Computed values

Within r2SCAN+U, NiBa₃Sb₂O₉ (0001) in P6₃/mmc, no. 194 (top layer a half-occupied layer of Ni, then BaO₃) is found to have an outward relaxation of surface Ni atoms relative to the slab center of -0.61 Å. Ti₅Si₂P₂ (001) in Cmce, no. 64 (top layer 2 Ti, then Si) was studied in r2SCAN, where its work function Φ equals 3.40 eV. Within HSE06, a random alloy of Mg0.75Zn0.25Se in P63mc is found to have a theoretical band gap in the presence of spin-orbit coupling of 3.23 eV and a theoretical band gap bowing parameter of 0.27 eV. Within r2SCAN, chalcopyrite CaGeN₂ (110) (top layer N, then CaGe) is found to have an outward relaxation of surface N atoms relative to the slab center of 0.02 Å. GaS in P6₃/mmc, no. 194 was studied in HSE06, where its theoretical band gap of the monolayer equals 3.27 eV. Within HSE06, Ge₄TeSe₃ (010) in Pmn2₁, no. 31 (top layer Ge, then GeTeSe, from the bulk band edges) is found to have a VBM depth below vacuum of 4.55 eV. A native Ca interstitial (Caᵢ) in Sc₂CaS₄ in Pnma, no. 62 (optimal growth conditions for forming the defect) was studied in r2SCAN with HSE06 band edges (remark: further charges may be stable), where its E_f(q = +2, E_F = E_VBM) equals 0.31 eV, its E_f(q = +1, E_F = E_VBM) equals 2.48 eV and its E_f(q = 0, E_F = E_VBM) equals 4.72 eV. Within r2SCAN, the (100) surface of Cs2WO4 in Pnma (ending in Cs over 3 O, W and CsO) is found to have an outward relaxation of surface Cs atoms relative to the slab center of 0.16 Å.